Computed values

Task: estimate the r2SCAN+rVV10 with HSE06 band edges result for Cr on Mg's site in Mg3HgSe4 (P-43m).
Answer: (+1/+2) double donor level above the valence band 0.37 eV, (+1/+2) double donor level below the conduction band 1.96 eV, (0/+1) donor level above the valence band 1.14 eV and (0/+1) donor level below the conduction band 1.20 eV

Task: estimate the DD-RSH-CAM result for Se vacancy in Ag2SnSeS2 (Cmc21) (remark: further charges may be stable).
Answer: (−1/0) acceptor level above the valence band 1.07 eV and (−1/0) acceptor level below the conduction band 0.28 eV

Q: What does r2SCAN with HSE06 band edges give for a N dopant on an O site in MoNb2O8 (P1, no. 1) (on the 1a site, fractional coordinates 0.24, 0.58, 0.63) (remark: further charges may be stable)?
A: The (−1/+3) transition level above the valence band is 1.50 eV and the (−1/+3) transition level below the conduction band is 1.79 eV.

Task: estimate the HSE result for a Mg vacancy defect in Mg4N4Ti (P-1, no. 2) (lattice site 2i, frac. coords [0.24, 0.98, 0.09]).
Answer: (−2/0) transition level above the valence band 1.07 eV and (−2/0) transition level below the conduction band 1.72 eV

Task: estimate the r2SCAN+rVV10 with HSE06 band edges result for a F dopant on a S site in Cd4S2SeTe (I-42m, no. 121) (remark: further charges may be stable).
Answer: (−1/+1) transition level above the valence band 1.49 eV and (−1/+1) transition level below the conduction band 0.10 eV

Task: estimate the r2SCAN+rVV10 with HSE06 band edges result for a F dopant on a S site in 2H-molybdenum(IV) sulfide (P6_3/mmc, no. 194) (remark: The perfect crystal gains by a distortion that a defect or a carrier set off in another calculation, so it is probably unstable at 0 K, and these numbers are for the undistorted form).
Answer: (0/+1) donor level above the valence band 0.71 eV, (0/+1) donor level below the conduction band 0.73 eV, (−1/0) acceptor level above the valence band 1.34 eV and (−1/0) acceptor level below the conduction band 0.09 eV

Task: estimate the PBE0 result for a La dopant on a Hf site adjacent to an Al dopant on a Zr site in ordered Hf0.5Zr0.5O2 (Pc, no. 7) (atomically ordered alloy) (remark: the host may rearrange around Al_Zr–La_Hf(+2); the host may rearrange around Al_Zr–La_Hf(+1)).
Answer: (+1/+2) double donor level above the valence band 0.82 eV

Q: What does HSE give for a F dopant on an O site in Ba3O12SrW2Zn2 (R3m, no. 160) (Wyckoff 9b, (x, y, z) = (0.17, 0.83, 0.58)) (remark: further charges may be stable)?
A: The (0/+1) donor level above the valence band is 3.96 eV and the (0/+1) donor level below the conduction band is 0.53 eV.

Q: What does HSE give for F on S's site in AuAsS (Pca21)?
A: The (0/+1) donor level above the valence band is 0.43 eV, the (0/+1) donor level below the conduction band is 0.41 eV, the (−1/0) acceptor level above the valence band is 0.51 eV and the (−1/0) acceptor level below the conduction band is 0.33 eV.

Q: What does HSE give for a Si dopant on a Ga site adjacent to an O dopant on an As site in zincblende gallium monoarsenide (remark: O_As–Si_Ga(-2) has rearranged away from the named sites)?
A: The (−2/0) transition level above the valence band is 1.22 eV and the (−2/0) transition level below the conduction band is 0.13 eV.

Q: What does r2SCAN with HSE06 band edges give for an O dopant on an As site in AsBePSi (I2_12_12_1, no. 24)?
A: The (0/+1) donor level above the valence band is 0.99 eV, the (0/+1) donor level below the conduction band is 0.53 eV, the (−1/0) acceptor level above the valence band is 1.14 eV and the (−1/0) acceptor level below the conduction band is 0.38 eV.

Q: What does HSE give for an interstitial Na atom in monoclinic hafnium dioxide (remark: further charges may be stable)?
A: The (0/+1) donor level above the valence band is 5.38 eV and the (0/+1) donor level below the conduction band is 0.33 eV.

Task: estimate the r2SCAN with HSE06 band edges result for a N dopant on an O site in O12WY6 (R-3, no. 148) (at (0.04, 0.18, 0.89), Wyckoff 18f).
Answer: (+2/+3) triple donor level above the valence band 0.61 eV and (+2/+3) triple donor level below the conduction band 3.92 eV

Task: estimate the HSE result for a Te dopant on an I site in I4Na2Pb (Cmmm, no. 65) (4g (0.24, 0, 0)).
Answer: (0/+1) donor level above the valence band 0.56 eV, (0/+1) donor level below the conduction band 3.01 eV, (−1/0) acceptor level above the valence band 0.91 eV and (−1/0) acceptor level below the conduction band 2.66 eV

Q: What does HSE give for O vacancy in BaGeOF4 (Pbcm) (remark: further charges may be stable)?
A: The (0/+2) transition level above the valence band is 2.85 eV, the (0/+2) transition level below the conduction band is 3.43 eV, the (−2/0) transition level above the valence band is 4.67 eV and the (−2/0) transition level below the conduction band is 1.61 eV.

Q: What does r2SCAN with HSE06 band edges give for a S interstitial in ordered Mg0.75Hg0.25S (Pmn2_1, no. 31) (remark: further charges may be stable)?
A: The (+2/+4) transition level above the valence band is 0.04 eV, the (+2/+4) transition level below the conduction band is 3.19 eV, the (0/+2) transition level above the valence band is 0.83 eV, the (0/+2) transition level below the conduction band is 2.39 eV, the (−2/0) transition level above the valence band is 2.82 eV and the (−2/0) transition level below the conduction band is 0.40 eV.

Task: estimate the HSE result for Zn on Ag's site in AgZnPO4 (P21) (site 2a at 0.04 0 -0.0).
Answer: (0/+1) donor level above the valence band 3.81 eV, (0/+1) donor level below the conduction band 0.09 eV, (−1/0) acceptor level above the valence band 3.87 eV and (−1/0) acceptor level below the conduction band 0.02 eV

Q: What does r2SCAN with HSE06 band edges give for Mg on In's site in Cu2InAlS4 (I-42m)?
A: The (−1/0) acceptor level above the valence band is 0.14 eV and the (−1/0) acceptor level below the conduction band is 1.62 eV.

Q: What does DD-RSH-CAM give for a C dopant on an O site in Rh2O3(II)-type aluminium oxide (8d site (0.15, 0.39, 0.4))?
A: The (−2/−1) double acceptor level above the valence band is 6.40 eV and the (−2/−1) double acceptor level below the conduction band is 2.93 eV.

Task: estimate the HSE result for Cu vacancy in CuGaTeS (Cc).
Answer: (−1/0) acceptor level above the valence band 0.04 eV and (−1/0) acceptor level below the conduction band 1.59 eV

Task: estimate the HSE result for a Sb dopant on a Sn site in stannous monofluorophosphate (P2_1/c, no. 14) (remark: further charges may be stable).
Answer: (0/+1) donor level above the valence band 3.06 eV, (0/+1) donor level below the conduction band 1.39 eV, (−1/0) acceptor level above the valence band 3.11 eV and (−1/0) acceptor level below the conduction band 1.35 eV

Q: What does HSE give for La on Zr's site next to Ti on Zr's site in monoclinic ZrO2 (P21/c) (remark: the host may rearrange around La_Zr–Ti_Zr(+1); the host may rearrange around La_Zr–Ti_Zr(+2))?
A: The (+1/+2) double donor level above the valence band is 0.26 eV and the (+1/+2) double donor level below the conduction band is 4.94 eV.

Task: estimate the HSE result for a K dopant on a Ba site in AsBaCaMgP (Cmc2_1, no. 36).
Answer: (−1/0) acceptor level above the valence band 0.02 eV and (−1/0) acceptor level below the conduction band 1.29 eV

Task: estimate the r2SCAN with HSE06 band edges result for antisite K on the Tl sublattice in KO2Tl (R-3m, no. 166) (remark: further charges may be stable).
Answer: (−2/−1) double acceptor level above the valence band 1.20 eV and (−2/−1) double acceptor level below the conduction band 0.88 eV